Simulation summary

N2VW (space group P3m1), Mn on the vanadium site (Mn_V) (site 3 of 3), 1/12 substitution / r²SCAN / density of states N(E) averaged over approximately EF ± 0.4 eV 0.414 states/eV per atom / spin polarisation of the electronic states near the Fermi level 1.05 % / M_tot per cell 2.445 μ_B / largest single-site spin moment (m_max) 3.388 μ_B